{"formula": "aluminum hafnium zirconium nitride (Al₄HfZrN₄)", "sg": "No. 10", "xc": "DFT-LDA", "DOS within ~0.4 eV of E_F [states/eV per atom]": 0.263}
{"formula": "hafnium titanium niobium nitride (Hf₂Ti₃NbN₆)", "sg": "No. 187", "xc": "r2SCAN meta-GGA", "DOS within ~0.4 eV of E_F [states/eV per atom]": 0.326}
{"formula": "intermetallic IrCo₂AlGa₂", "sg": "No. 107", "xc": "HSE03", "DOS within ~0.4 eV of E_F [states/eV per atom]": 0.317, "spin polarization near E_F [%]": -33.53, "maximum local spin moment [μB]": 1.333}
{"formula": "triclinic CuWO4", "sg": "P-1", "xc": "GGA-PBEsol", "remark": "not the ground state; doubtful: two programs disagree under PBEsol", "DOS within ~0.4 eV of E_F [states/eV per atom]": 0.210}
{"formula": "GaInAlCo₄Ge", "sg": "No. 25", "xc": "optB86b-vdW", "DOS within ~0.4 eV of E_F [states/eV per atom]": 0.596, "spin polarization near E_F [%]": 9.48, "maximum local spin moment [μB]": 0.610}
{"formula": "VW₃Se₄Te₄", "sg": "No. 25", "xc": "rVV10", "DOS within ~0.4 eV of E_F [states/eV per atom]": 0.348, "Voigt–Reuss–Hill shear modulus [GPa]": 27.90, "Hill Young's modulus E_H [GPa]": 69.07, "VRH Poisson's ratio": 0.238}
{"formula": "intermetallic NbTa₅", "sg": "No. 65", "xc": "r²SCAN+rVV10", "DOS within ~0.4 eV of E_F [states/eV per atom]": 1.290}
{"formula": "NbTaPdS₄Se₂", "sg": "No. 8", "xc": "r2SCAN meta-GGA", "DOS within ~0.4 eV of E_F [states/eV per atom]": 0.152}
{"formula": "TaSi2C3", "sg": "P63mc", "xc": "r2SCAN meta-GGA", "DOS within ~0.4 eV of E_F [states/eV per atom]": 0.263}
{"formula": "intermetallic Nb₂CrMo₃", "sg": "No. 166", "xc": "HSE06 hybrid DFT", "DOS within ~0.4 eV of E_F [states/eV per atom]": 0.679, "Voigt–Reuss–Hill shear modulus [GPa]": 60.74, "Hill Young's modulus E_H [GPa]": 168.3, "maximum phonon frequency at Γ (simulation cell) [cm-1]": 367.8, "mixing enthalpy with respect to Fd-3m NbCr₂ and Fd-3m NbMo₂ [meV atom⁻¹]": 5.516, "VRH Poisson's ratio": 0.385}
{"formula": "intermetallic Y₃Lu₃Ru₄In₂", "sg": "No. 139", "xc": "r²SCAN+SOC", "DOS within ~0.4 eV of E_F [states/eV per atom]": 0.474, "mixing enthalpy with respect to P4/mmm Y₃Ru₂In and P4/mmm Lu₃Ru₂In [meV atom⁻¹]": 6.843}
{"formula": "intermetallic BaCu", "sg": "No. 194", "xc": "optB88-vdW", "DOS within ~0.4 eV of E_F [states/eV per atom]": 0.662}
{"formula": "intermetallic Zr₈Co₂NiPd", "sg": "No. 89", "xc": "mBEEF", "DOS within ~0.4 eV of E_F [states/eV per atom]": 1.147}
{"formula": "Bi₃In₃Cd₃SeS₂", "sg": "No. 8", "xc": "HSE06 hybrid DFT", "DOS within ~0.4 eV of E_F [states/eV per atom]": 0.055}
{"formula": "TiAuInGa", "sg": "Pmmm", "xc": "r²SCAN+SOC", "DOS within ~0.4 eV of E_F [states/eV per atom]": 0.487, "mixing enthalpy with respect to P4/mmm TiAuIn₂ and P4/mmm TiAuGa₂ [meV atom⁻¹]": 27.43}
{"formula": "intermetallic Hf₂Ti₂In", "sg": "No. 71", "xc": "optB88-vdW", "DOS within ~0.4 eV of E_F [states/eV per atom]": 1.173}
{"formula": "InGa5NPSb4", "sg": "Pmm2", "xc": "r2SCAN meta-GGA", "DOS within ~0.4 eV of E_F [states/eV per atom]": 0.054}
{"formula": "Pd3PtAu2In6", "sg": "Immm", "xc": "GGA-PBEsol", "DOS within ~0.4 eV of E_F [states/eV per atom]": 0.290, "maximum phonon frequency at Γ (simulation cell) [cm-1]": 158.9, "mixing enthalpy with respect to Fm-3m PdPtIn₂ and Fm-3m PdAuIn₂ [meV atom⁻¹]": -5.393}
{"formula": "intermetallic Sc₂Li", "sg": "No. 11", "xc": "r²SCAN+D3(BJ)", "DOS within ~0.4 eV of E_F [states/eV per atom]": 1.243}
{"formula": "hafnium titanium sulfide (Hf₅TiS₆)", "sg": "No. 189", "xc": "rev-vdW-DF2", "DOS within ~0.4 eV of E_F [states/eV per atom]": 0.149}
{"formula": "intermetallic CrMoNi₈", "sg": "No. 83", "xc": "MS2", "DOS within ~0.4 eV of E_F [states/eV per atom]": 1.179}
{"formula": "TaZr₅C₂N₄", "sg": "No. 187", "xc": "OFR2", "DOS within ~0.4 eV of E_F [states/eV per atom]": 0.251}
{"formula": "silver copper gold antimonide (Ag₄CuAu₃Sb₄)", "sg": "No. 121", "xc": "TPSS", "DOS within ~0.4 eV of E_F [states/eV per atom]": 0.318}
{"formula": "Ca3FeNb2O9", "sg": "P-3m1", "xc": "r2SCAN meta-GGA", "DOS within ~0.4 eV of E_F [states/eV per atom]": 0.148, "spin polarization near E_F [%]": -92.43, "maximum local spin moment [μB]": 3.783}
{"formula": "WTiSn2S8", "sg": "C2/m", "xc": "GGA-PBEsol", "DOS within ~0.4 eV of E_F [states/eV per atom]": 0.426, "Voigt–Reuss–Hill shear modulus [GPa]": 23.57, "Hill Young's modulus E_H [GPa]": 58.07, "VRH Poisson's ratio": 0.232, "longitudinal sound velocity v_l (polycrystalline) [km s⁻¹]": 3.823, "S-wave velocity of the polycrystalline material [km s⁻¹]": 2.259}
{"formula": "Ca3YLu2Co6", "sg": "Cmmm", "xc": "BEEF-vdW", "DOS within ~0.4 eV of E_F [states/eV per atom]": 1.229}
{"formula": "tungsten titanium silicide (W₃TiSi₈)", "sg": "No. 123", "xc": "r²SCAN+SOC", "DOS within ~0.4 eV of E_F [states/eV per atom]": 0.206}
{"formula": "niobium nickel silicide (NbNi₂Si₃)", "sg": "No. 8", "xc": "GGA-PBEsol", "remark": "doubtful: it relaxed to a cell whose proportions differ from the given one's by over 8%", "DOS within ~0.4 eV of E_F [states/eV per atom]": 0.396, "maximum phonon frequency at Γ (simulation cell) [cm-1]": 382.2}
{"formula": "HfTi4S4Se6", "sg": "P3m1", "case": "-3.6% uniaxial strain along [1-100], other dimensions held", "xc": "v2-sregTM", "DOS within ~0.4 eV of E_F [states/eV per atom]": 0.297}
{"formula": "strontium nickel germanide (SrNi₂Ge₂)", "sg": "No. 69", "xc": "r²SCAN+rVV10", "DOS within ~0.4 eV of E_F [states/eV per atom]": 0.602}
{"formula": "intermetallic Sr₂MgIn₃", "sg": "No. 8", "xc": "HSE06 hybrid DFT", "DOS within ~0.4 eV of E_F [states/eV per atom]": 0.352}
{"formula": "Au6ZnCu2", "sg": "P-1", "xc": "WC", "DOS within ~0.4 eV of E_F [states/eV per atom]": 0.293}